## one H2O molecule on free-standing monolayer h-BN with a ten-atom hole (two fused rings) whose 8 rim atoms each carry one H, at the permeation transition state, relaxed defect with two inequivalent sides, one labeled upper
r²SCAN+rVV10 results
remark: the molecule can also react with the sheet
guest harmonic frequency ω (7th highest mode, fixed sheet): 140 cm^-1
guest harmonic frequency ω (8th highest mode, fixed sheet): 112 cm^-1

## cyclic adsorbate cyclo[C(CH₂CH₃)CH₂CH₂CHCH] on an Ir(111) slab
optB88-vdW//rev-vdW-DF2 results
remark: the same calculation in rev-vdW-DF2 missed its lab check
reaction energy of formation from gaseous CH₄ and gaseous H₂: 4.65 eV

## H-terminated Si(001)-(2×1) apart from the reaction site, with one As atom in the nearest equivalent top-layer site not bonded to the reaction site, reaction Si2H6(g) → SiH3* + SiH3* (dissociative adsorption) at the two atoms of one dimer (bare Si and bare Si), no H on As, 2.36 nm² surface cell
transition-state theory on RPBE//r²SCAN+rVV10 results
remark: r2SCAN+rVV10 missed its lab check on barriers
log10(rate/s⁻¹) per free site from the gas at 1 Torr, 400 °C: -3.0
log10(rate/s⁻¹) per free site from the gas at 1 Torr, 600 °C: -1.8
log10(rate/s⁻¹) per free site from the gas at 1 Torr, 800 °C: -1.0
log10(rate/s⁻¹) per free site from the gas at 1 Torr, 1000 °C: -0.4

## clean α-Al₂O₃(0001) surface, ordered monolayer of the phosphonic acid C12H24F3O3P (R-PO(OH)2 → RPO3H* + H*, R = 12,12,12-trifluorododecyl, H* on a surface anion), 3.83 molecules/nm², 3 per cell
rev-vdW-DF2 results
remark: this kind of calculation missed its lab check; such changes were mostly too negative; includes a rearrangement of the surface
coating-induced vacuum level shift without band bending: 0.53 eV

## solid Gd(iPr-guan)3, crystalline molecular solid, P1̄ symmetry, primitive-cell Z = 2
rev-vdW-DF2 results
remark: this method missed its lab check on differences between like compounds; probably too high, as the crystal has no thermal expansion or disorder
ΔS_subl (T = 298 K, P = 1 bar): 262 J/(mol K)

## C on an interstitial site at the (011) twin boundary in C54-structured TiSi₂, one impurity atom per 1.13 nm², a being the shortest cell edge and c the longest
r²SCAN results
remark: not checked against measurements
most negative segregation energy from an interstitial site in bulk TiSi₂ (negative if segregation is favoured): -0.14 eV

## c-indium oxide, interstitial S (Sᵢ) diffusion, path: the lowest for long-range travel, charge +2
r²SCAN results
remark: a rival form or path lies close; not checked against measurements
minimum eigenvalue of ΔP_ij = P_ij(saddle) − ⟨P_ij(ground state)⟩, averaged over orientations, P being the elastic dipole tensor (positive for expansion): -7.3 eV
intermediate principal value of the saddle-point elastic dipole tensor relative to the orientation-averaged ground state (positive = expansive): -5.8 eV
max. principal value of the migration dipole tensor, transition state minus orientational average of the ground state (> 0 for expansion): 11.7 eV

## neutral aqueous hydrolysis of Hf(OH)₃–OHf(OH)₃ (a cluster mimicking HfO₂) at the Hf–O bond, 3 extra explicit H2O, pure water, hydrolysis reaction
r²SCAN-D4/SMD//B3LYP-D4 results
remark: this method missed its lab check; includes the metal's uptake of water; the metal may hold too few waters; forms with a further bridge, which can be much lower, were left out
free energy of the pre-reaction complex with respect to the isolated reactants at 25 °C: -104.3 kJ mol⁻¹
G(TS) − ΣG(isolated reactants) for Hf–O bond cleavage at 25 °C: -44.7 kJ mol⁻¹
ΔG_PC relative to isolated reactants (T = 25 °C): -65.4 kJ mol⁻¹